a freestanding (101)-oriented Hf0.5Zr0.5O2 thin film 8 cation layers thick, cut from the ferroelectric orthorhombic Pca2_1 phase (polar axis c, Hf and Zr in alternate planes, with 3 NH3 taken up on each face per 37 Å² cell) was studied in r2SCAN+rVV10 (remark: not checked against measurements; it may have no barrier to the lower form; some molecules are loosely bound and turn easily; sensitive to the arrangement of H; only metastable; the k-mesh can miss a band edge), where its ionisation energy (polarization's positive face) equals 3.35 eV, its ionisation energy (polarization's negative face) equals 4.44 eV, its electron affinity (polarization's positive face) equals 0.93 eV, its electron affinity (polarization's negative face) equals 2.02 eV and its calculated band gap (counting any surface states) equals 2.4 eV.
a free-standing (001) film of 6 cation layers cut from polar orthorhombic (Pca21) Hf0.5Zr0.5O2 (polar axis c, Hf and Zr in alternate planes, 1×2 cell, with 2 × (OH⁻ added on the positive face and H⁺ added on the negative face), doped with 2 Lu for Hf and 1 O vacancy per 53 Å² cell, dopants in the outermost cation layer at the polarization's positive face) was studied in r2SCAN+rVV10 (remark: not checked against measurements; includes a lasting rearrangement of the host; sensitive to the arrangement of H; the k-mesh can miss a band edge; 4f levels left out), where its ionisation energy (polarization's positive face) equals 6.94 eV, its ionisation energy (polarization's negative face) equals 5.47 eV, its electron affinity (polarization's positive face) equals 3.14 eV, its electron affinity (polarization's negative face) equals 1.68 eV and its calculated band gap (counting any surface states) equals 3.8 eV.
Within r2SCAN+rVV10, a vacuum-separated ZrO2 (-111) slab containing 6 cation layers and constructed from the monoclinic structure (space group P21/c) (bare, doped with 1 Ta for Zr and 1 N for O per 44 Å² cell, dopants in the second cation layer) (remark: not checked against measurements; the k-mesh can miss a band edge) is found to have an ionisation energy (face near the dopants) of 6.86 eV, an ionisation energy (far face) of 6.74 eV, an electron affinity (face near the dopants) of 3.06 eV, an electron affinity (far face) of 2.94 eV and a calculated band gap (counting any surface states) of 3.8 eV.
Within r2SCAN+rVV10, a vacuum-separated ZrO2 (-111) slab containing 6 cation layers and constructed from the monoclinic structure (space group P21/c) (2×1 cell, bare, doped with 1 Si for Zr per 89 Å² cell, dopants in the outermost cation layer) (remark: not checked against measurements; the k-mesh can miss a band edge) is found to have an ionisation energy (face near the dopants) of 7.24 eV, an ionisation energy (far face) of 6.84 eV, an electron affinity (face near the dopants) of 3.34 eV, an electron affinity (far face) of 2.94 eV and a calculated band gap (counting any surface states) of 3.9 eV.